Simulation summary

Crystal  Symmetry  Case  observed  Functional  Result
Ta$_2$MoFe$_6$  P6$_3$/mmc  double counting: fixed, bands: pbesol, kelvin: 600  -  PBEsol+DMFT at 600 K with a fixed double counting, paramagnetic  paramagnet's gap by DMFT 0.0 eV; mass enhancement by DMFT 2.02; electronic heat capacity coefficient γ by DMFT, per formula unit 92.1 mJ/(mol K²); paramagnet's largest lasting local moment along one axis by DMFT 0.88 μB; largest instantaneous local moment along one axis by DMFT 2.01 μB
NbO2  P21/c  no spin  NbO2 (I41/a): density 5.9 g/cm³ (single crystal, 293 K); NbO2 (tetragonal, I41/a): cohesive energy 6.9272 eV per atom (0 K)  DFT-r2SCAN  density 5.90 g/cm³; cohesive energy 6.83 eV/atom